First-principles data

unsupported (011) nanosheet comprising 12 cationic layers of orthorhombic Pca21-ZrO2, polar axis ∥ c, adsorbate-free
functional: PBEsol on r2SCAN+rVV10 geometries
remark: not checked against measurements; includes the effect of the field from its faces' net charge; it may have no barrier to the lower form; only metastable
excess energy per surface area (mean of both faces, relative to the crystal): 1.792 J/m²
energy relative to the bulk monoclinic (P21/c) phase: 405.0 meV per cation